Computed values

1. bare amorphous Al2O3, Cl atom (bonded to Ti; Cl-Ti 2.24 Å) of intact adsorbed TiCl4, coverage 0.90 per nm²: r2SCAN ΔSCF on r2SCAN+rVV10 geometries (remark: not checked against measurements; one small patch, and a learned potential made the glass; at best metastable, as a reacted form is lower) Cl 2p3/2 binding energy minus that of Cl bonded to Ti in gaseous TiCl4 -1.29 eV, Cl 2p3/2 binding-energy shift excluding final-state relaxation, relative to Cl bound to Ti in gaseous TiCl4 -0.30 eV, final-state relaxation contribution to the Cl 2p3/2 chemical shift from chlorine bonded to titanium in the free TiCl4 molecule -0.99 eV
2. α-cristobalite SiO2 (101) with silanol number αOH = 4.9 nm⁻² (single silanols), Cl atom (bonded to In; accepting 2 H bonds from O) of intact adsorbed InMe2Cl, coverage 0.61 × 10¹⁴ cm⁻²: r2SCAN ΔSCF on r2SCAN+rVV10 geometries (remark: not checked against measurements) core-level Cl 2p3/2 binding-energy shift (relative to Cl bonded to In in gaseous InMe2Cl) -0.18 eV, initial-state part of the Cl 2p3/2 shift (relative to Cl bonded to In in gaseous InMe2Cl) 0.50 eV, final-state (screening) part of the Cl 2p3/2 shift (relative to Cl bonded to In in gaseous InMe2Cl) -0.68 eV